{"compound": "tetragonal YRh2Sn", "space_group": "P4/mmm, no. 123", "system": "neutral Y_Sn, 32-atom supercell, elemental reference states", "method": "SG4", "remark": "doubtful: it includes the strain energy of another functional's geometry", "formation energy [eV]": -0.1}
{"compound": "Sn2PbSi3C4Ge2", "space_group": "P1", "method": "WC", "density of states within about 0.4 eV of the Fermi level [states/eV per atom]": 0.203}
{"compound": "trigonal SrSnP2O8", "space_group": "P-3, no. 147", "system": "neutral H_i, 36-atom supercell, elemental reference states", "method": "r²SCAN+D3(BJ)-ATM", "formation energy [eV]": 1.5}
{"compound": "cubic Ba2NiSbO6", "space_group": "Fm-3m, no. 225", "method": "PBEsol", "bulk modulus [GPa]": 152}
{"compound": "trigonal CsYSnCl6", "space_group": "P312, no. 149", "system": "(11-20) slab, film thickness 3.6 Å", "method": "HSE12s", "remark": "doubtful: it includes the strain energy of another functional's geometry", "surface energy [J/m²]": 0.2}
{"compound": "tetragonal Th2Ge", "space_group": "I4/mcm, no. 140", "system": "(101) slab, film thickness 6.9 Å", "method": "PBEsol", "density of states within about 0.2 eV of the Fermi level [states/eV per atom]": 1.196}
{"compound": "tetragonal Sr2Ca2SbBiO", "space_group": "I4mm, no. 107", "system": "As_Bi, on 1 of 5 sublattice sites", "method": "PET-OMat-S (machine-learned potential)", "substitution energy [eV]": -0.6}
{"compound": "monoclinic SrCa5Pt3Li3", "space_group": "Cm, no. 8", "method": "HSE06", "density of states within about 0.4 eV of the Fermi level [states/eV per atom]": 0.464, "energy of mixing from Sr2PtLi and Ca2PtLi in the R3m structure [meV/atom]": 0.797}
{"compound": "monoclinic Ta5Ti3C8", "space_group": "C2/m, no. 12", "method": "vdW-DF3-opt1", "density of states within about 0.4 eV of the Fermi level [states/eV per atom]": 0.313}
{"compound": "monoclinic HfAu5", "space_group": "C2/m, no. 12", "system": "(100) slab, film thickness 4.4 Å", "method": "r2SCAN", "surface energy [J/m²]": 1.1}
{"compound": "NbPt9Zn2", "space_group": "P4/mmm", "system": "Li substituting for Zn, 1 in 4", "method": "r2SCAN", "substitution energy [eV]": -0.1}
{"compound": "VMn3Te8", "system": "neutral antisite vanadium on the Mn sublattice in a sheet, 36-atom simulation cell", "method": "PBEsol", "largest spin moment on one atom [μB]": 2.839}